First-principles data

r²SCAN predicts that HfSeTe [I2_12_12_1, No. 24] has a calculated smallest direct gap of 1.897 eV.